Calculated properties

Q: What does r2SCAN give for HfZrO (P21/c) (face: (0 1 0))?
A: The surface energy of the lowest termination of (010) is 1.43 J/m² and the work function of the lowest termination of (010) is 3.96 eV.

Q: What does r2SCAN give for SrPdGa3 (Cmcm) (face: (0 1 0))?
A: The surface energy of the lowest termination of (010) is 0.81 J/m² and the work function of the lowest termination of (010) is 2.22 eV.

Task: estimate the r2SCAN result for Hf2ZrAs (Cmcm) (face: (0 1 0)).
Answer: surface energy of the lowest termination of (010) 1.72 J/m²

Task: estimate the r2SCAN result for NbMnB3 (Cmcm) (face: (0 1 0)).
Answer: surface energy of the lowest termination of (010) 2.11 J/m² and work function of the lowest termination of (010) 3.49 eV

Task: estimate the r2SCAN result for GdNiGe3 (Cmmm) (face: (0 1 0)).
Answer: surface energy of the lowest termination of (010) 1.14 J/m²

Task: estimate the r2SCAN result for Hf3ZnN (Cmcm) (face: (0 1 0)).
Answer: surface energy of the lowest termination of (010) 1.99 J/m² and work function of the lowest termination of (010) 4.09 eV

Q: What does r2SCAN+rVV10 give for NbGaSi (Cmcm) (face: (0 1 0))?
A: The surface energy of the lowest termination of (010) is 1.88 J/m².